{"formula": "Ag3Cd3In", "sg": "I4mm", "xc": "r²SCAN", "spin polarisation of the current, negative for the minority spin [%]": 0.00, "lowest plasma frequency of any direction [eV]": 7.25, "highest plasma frequency of any direction [eV]": 7.76, "resistivity times mean free path [10⁻¹⁶ Ω m²]": 12.2, "resistivity times mean free path, along the best axis [10⁻¹⁶ Ω m²]": 11.6, "resistivity times mean free path, along the worst axis [10⁻¹⁶ Ω m²]": 13.5}